DFT results

## FeCo2Ni9 in #123
HSE06 results
computed electronic band gap: 0.0 eV

## AuSbSe in #12, under an applied pressure of 6 GPa
r²SCAN results
lattice parameter a: 11.61 Å
b lattice parameter: 3.687 Å
cell length c: 6.797 Å
crystal density: 9.501 g/cc
mean nearest-neighbour distance: 2.575 Å
shortest Sb–neighbor distance in the first coordination shell: 2.633 Å

## SrSn2Te3 in #164
PBEsol results
C13: 33.82 GPa
C33: 65.18 GPa
C44: 40.93 GPa
VRH Poisson's ratio: 0.254
polycrystalline P-wave velocity: 3.586 km s⁻¹
isotropic aggregate V_S: 2.058 km s⁻¹

## Ta7Pt6 in R-3m
r²SCAN results
formation energy per atom: -0.5 eV/atom

## Ga5Al3As8 in #160, R3m configuration, 25% heteroatomic pairs
PBEsol results
cell volume per atom: 23 Å^3/atom

## Ti6O in #162
r²SCAN-L results
computed electronic band gap: 0.0 eV

## Mg3Cu3As4 in #215
PET-OMat-S (machine-learned potential) results
min. optical phonon freq. at Γ (imag. as negative): 40.97 cm^-1

## Sc3Ir2Ag3 in #189
r²SCAN results
density of states N(E) averaged over approximately E_F ± 0.2 eV: 0.434 states/eV per atom
Hill-averaged shear modulus G_H: 45.52 GPa
E_Hill: 120.5 GPa
C11: 182.5 GPa
C12: 91.71 GPa
C13: 81.66 GPa

## LaLuK2F8 in #123
HSE06 results
computed electronic band gap: 8.5 eV

## C22H12Se4 in #2
r²SCAN+D3(BJ) results
crystal density: 2.265 g/cc
mean nearest-neighbour distance: 1.248 Å
lattice parameter a: 6.011 Å
b lattice parameter: 8.029 Å
cell length c: 18.20 Å
average distance from the Se site to its 2 nearest neighbors: 1.894 Å

## NTe in Cmcm, started as P21/c
r²SCAN+rVV10 results
remark: doubtful: two programs disagree under rev-vdW-DF2
formation energy per atom: 0.8 eV/atom

## germanium carbide in #187
GFN1-xTB (tight binding) results
density of states N(E) averaged over approximately E_F ± 0.2 eV: 0.511 states/eV per atom
mean Fermi velocity ⟨v_F⟩: 6.753 10⁵ m/s
relative total energy (R3m phase taken as zero): 1259 meV per atom

## Ta3Zr3VBi2 in P-62m
PET-OMat-S (machine-learned potential) results
remark: without LO-TO splitting
maximum zone-center phonon frequency (no LO-TO splitting): 255 cm^-1

## AgZn2GaS4 in #40
MACE-MPA-0 (machine-learned potential) results
isotropic aggregate V_S: 2.233 km s⁻¹
θ_D from the mean sound velocity: 269.4 K

## iron disilicide in #64
TM results
computed minimum direct band gap: 1.024 eV
expt.: smallest direct gap 0.89 eV (β, 85 K, optical measurements)

## Pd8AuGe2 in #12, (001)-plane biaxial strain: -1.5%
r²SCAN results
cell volume per atom: 15 Å^3/atom

## Al5Te6 in C2/m
PBEsol results
min. optical phonon freq. at Γ (imag. as negative): 63.05 cm^-1

## Te3As4 in R-3m, +3% uniaxial strain along [0001]
r²SCAN+D3(BJ) results
cell volume per atom: 26 Å^3/atom

## carbon diselenide in #136, under an applied pressure of 4.5 GPa
optB88-vdW results
min. optical phonon freq. at Γ (imag. as negative): 58.85 cm^-1

## rock salt mercury telluride, under an applied pressure of 3 GPa
TASK results
density of states N(E) averaged over approximately E_F ± 0.2 eV: 0.524 states/eV per atom
mean Fermi velocity ⟨v_F⟩: 8.440 10⁵ m/s

## Ce2Au2O2TeS in #74
MACE-MPA-0 (machine-learned potential) results
remark: without LO-TO splitting
maximum zone-center phonon frequency (no LO-TO splitting): 458 cm^-1

## LiBGeS4 in #82, I-4 configuration, 78% heteroatomic pairs
HSE06 results
remark: doubtful: it includes the strain energy of another functional's geometry
configurational energy relative to the ordered I-4 structure containing 100% unlike pairs: 35.86 meV per atom

## Mg4LaAl3 in P4/mmm, on the lattice of Mg4LaGa3
PBEsol results
C33: 104.3 GPa
C44: 38.11 GPa
VRH Poisson's ratio: 0.282
polycrystalline P-wave velocity: 5.992 km s⁻¹
isotropic aggregate V_S: 3.299 km s⁻¹
θ_D from the mean sound velocity: 389.9 K

## YNi4B in #191, under an applied pressure of 2.5 GPa
PBEsol results
density of states N(E) averaged over approximately E_F ± 0.4 eV: 0.571 states/eV per atom

## ZrRuCoGa in #111
WC results
remark: doubtful: it includes the strain energy of another functional's geometry
E − E(F-43m ordering): -1.621 meV per atom

## fluorite-type magnesium fluoride
r²SCAN results
computed electronic band gap: 7.4 eV
expt.: MgF2 (P42/mnm): band gap 12.0 eV

## Hf5W2 in #166
PET-MAD-S 1.6 (machine-learned potential) results
remark: without LO-TO splitting
maximum zone-center phonon frequency (no LO-TO splitting): 156 cm^-1

## TiWRu3Co2Ni in #24
BEEF-vdW results
density of states N(E) averaged over approximately E_F ± 0.4 eV: 1.063 states/eV per atom

## C3FBrTe3 in P21/c, at 4 GPa
HSE06+D3 results
computed electronic band gap: 0.9 eV

## C3Si in Pmma, +3% biaxial strain in the (001) plane
r²SCAN results
energy difference ΔE with respect to the unstrained lattice: 26.63 meV per atom
mean in-plane stress (negative in compression): 16.99 GPa

## TaW7 in #123
PBEsol results
formation energy per atom: -0.1 eV/atom

## Cd7HgSeTe7 in #25
SevenNet-0 (machine-learned potential) results
cell volume per atom: 36 Å^3/atom